Crystal & Symmetry & lab value & Functional & Result \\
\hline
Li2Sc2MgTi2B12 & R3m & - & r²SCAN & calculated density 3.13 g/cm³; E_hull (compound itself excluded from the hull) 20 meV atom⁻¹; E_coh 5.78 eV per atom; density of states at the Fermi energy 0.22 per eV per atom \\
orthorhombic CoNiB & Fmmm, No. 69 & - & r²SCAN & calculated density 8.28 g/cm³; E_hull (compound itself excluded from the hull) 20 meV atom⁻¹; E_coh 5.41 eV per atom; density of states at the Fermi energy 0.54 per eV per atom \\
rhombohedral Ag3GaAl4 & R-3m, No. 166 & - & r²SCAN & calculated density 6.29 g/cm³; E_hull (compound itself excluded from the hull) 51 meV atom⁻¹; E_coh 3.21 eV per atom; density of states at the Fermi energy 0.31 per eV per atom \\
orthorhombic BaTiTa3Nb4O14 & Pmc21, No. 26 & - & r²SCAN & calculated density 7.76 g/cm³; E_hull (compound itself excluded from the hull) 28 meV atom⁻¹; E_coh 7.04 eV per atom \\
monoclinic Tl5SrTiNbSe8 & Pc, No. 7 & - & r2SCAN+rVV10 & calculated density 6.41 g/cm³; E_hull (compound itself excluded from the hull) 34 meV atom⁻¹; E_coh 3.88 eV per atom \\
rhombohedral Cu(CO)(BF4) & R3m, No. 160 & - & r²SCAN & calculated density 2.18 g/cm³; E_hull (compound itself excluded from the hull) 59 meV atom⁻¹; E_coh 5.06 eV per atom \\
monoclinic Cs2MgSnTe4 & C2/c, No. 15 & - & r2SCAN+rVV10 & calculated density 4.48 g/cm³; E_hull (compound itself excluded from the hull) 24 meV atom⁻¹; E_coh 3.03 eV per atom \\
SrZnOS & R3m & - & rev-vdW-DF2 & calculated density 4.29 g/cm³ \\
Ge3SiS8 & P21/m & - & optB86b-vdW & calculated density 3.09 g/cm³; E_hull (compound itself excluded from the hull) 26 meV atom⁻¹ \\
rhombohedral LiCaPdAgSb2 & R3m, No. 160 & - & r2SCAN+rVV10 & calculated density 6.14 g/cm³; E_hull (compound itself excluded from the hull) 138 meV atom⁻¹; E_coh 3.41 eV per atom; density of states at the Fermi energy 0.56 per eV per atom \\
LiAlSiS4 & I222 & - & r²SCAN & calculated density 1.98 g/cm³; E_coh 4.19 eV per atom \\
LiNiF3 & R-3c & - & r²SCAN & calculated density 3.95 g/cm³; E_hull (compound itself excluded from the hull) 28 meV atom⁻¹; E_coh 4.37 eV per atom \\
triclinic MgZn4Be3Te8 & P1, No. 1 & - & r²SCAN & calculated density 5.17 g/cm³; E_hull (compound itself excluded from the hull) 22 meV atom⁻¹; E_coh 2.89 eV per atom \\
monoclinic SrPbCu4O4 & P2/c, No. 13 & - & r2SCAN+U & calculated density 6.68 g/cm³ \\
monoclinic Tb4FeCr3O12 & P2/m, No. 10 & - & r2SCAN+rVV10 & calculated density 8.01 g/cm³; E_hull (compound itself excluded from the hull) 84 meV atom⁻¹ \\
rhombohedral ScAl3Ti4O12 & R3, No. 146 & - & r²SCAN & calculated density 4.28 g/cm³; E_coh 6.60 eV per atom \\
trigonal BiSnTe4 & P-3m1, No. 164 & - & r²SCAN & calculated density 6.70 g/cm³; E_hull (compound itself excluded from the hull) 27 meV atom⁻¹; E_coh 2.60 eV per atom \\
tetragonal Mg2CdSb2 & P42/nmc, No. 137 & - & r2SCAN+rVV10 & calculated density 4.58 g/cm³; E_hull (compound itself excluded from the hull) 6 meV atom⁻¹; E_coh 2.45 eV per atom \\
cubic PtInSb & F-43m, No. 216 & - & r2SCAN+rVV10 & calculated density 10.69 g/cm³; E_hull (compound itself excluded from the hull) 114 meV atom⁻¹; E_coh 4.30 eV per atom; density of states at the Fermi energy 0.293 per eV per atom \\
tetragonal CsLaIn4I8 & I-4, No. 82 & - & r2SCAN+rVV10 & calculated density 5.16 g/cm³; E_hull (compound itself excluded from the hull) 47 meV atom⁻¹; E_coh 2.96 eV per atom \\
tetragonal Ra2HfSi2O8 & P4bm, No. 100 & - & r²SCAN & calculated density 6.59 g/cm³; E_hull (compound itself excluded from the hull) 8 meV atom⁻¹; E_coh 6.48 eV per atom \\
monoclinic Er3Ni2Sb3O14 & C2, No. 5 & - & r2SCAN+U & calculated density 7.64 g/cm³; E_hull (compound itself excluded from the hull) 23 meV atom⁻¹ \\
cubic TiPdPb & F-43m, No. 216 & - & r²SCAN & calculated density 9.75 g/cm³; E_hull (compound itself excluded from the hull) -11 meV atom⁻¹; E_coh 4.25 eV per atom \\
hexagonal Ni3N & P6322, No. 182 & Ni3N (hexagonal, P6322): density 7.66 g/cm³ & r²SCAN & calculated density 8.22 g/cm³; E_hull (compound itself excluded from the hull) 31 meV atom⁻¹; E_coh 4.66 eV per atom; density of states at the Fermi energy 0.53 per eV per atom \\